According to SCAN, the (100) surface of LiBeAs (P4/nmm) (3.7 Å film) has an electron affinity χ of 2.3 eV.
According to PBE, a (11-20) slab of GaAlPSb (R3m) (4.1 Å thick) (remark: doubtful: it includes the strain energy of another functional's geometry) has a surface energy per unit area of 0.5 J/m2.